Simulation summary

MoC (P-6m2), cleavage on the (0001) plane, WC-type structure by r2SCAN (remark: this method missed its lab check; leaves out plastic flow and lattice trapping) -> Griffith mode-I fracture toughness 2.26 MPa m^0.5
C (Fd-3m), cleavage on the (311) plane by r2SCAN (remark: this method missed its lab check; leaves out plastic flow and lattice trapping) -> Griffith mode-I fracture toughness (lowest over the crack front's directions) 3.32 MPa m^0.5, Griffith mode-I fracture toughness (highest over the crack front's directions) 3.35 MPa m^0.5
tetragonal iron palladium (FePd) (P4/mmm), brittle cleavage parallel to the (001) crystallographic plane, L1₀ ordered tetragonal phase by PBEsol (remark: this method missed its lab check; leaves out plastic flow and lattice trapping) -> Griffith mode-I fracture toughness (lowest over the crack front's directions) 1.09 MPa m^0.5, Griffith mode-I fracture toughness (highest over the crack front's directions) 1.12 MPa m^0.5
cubic cerium dioxide (CeO$_2$) (Fm$\bar{3}$m), brittle cleavage parallel to the (110) crystallographic plane, structure prototype: CaF2 by r2SCAN (remark: this method missed its lab check; may depend on the slab's thickness; leaves out plastic flow and lattice trapping) -> Griffith mode-I fracture toughness (lowest over the crack front's directions) 0.68 MPa m^0.5, Griffith mode-I fracture toughness (highest over the crack front's directions) 0.73 MPa m^0.5
tetragonal vanadium trialuminide (VAl$_3$) (I4/mmm), brittle cleavage parallel to the (110) crystallographic plane, D0₂₂ phase by r2SCAN (remark: this method missed its lab check; r2SCAN probably overstates the clean faces' magnetism; leaves out plastic flow and lattice trapping) -> Griffith mode-I fracture toughness (lowest over the crack front's directions) 1.01 MPa m^0.5, Griffith mode-I fracture toughness (highest over the crack front's directions) 1.08 MPa m^0.5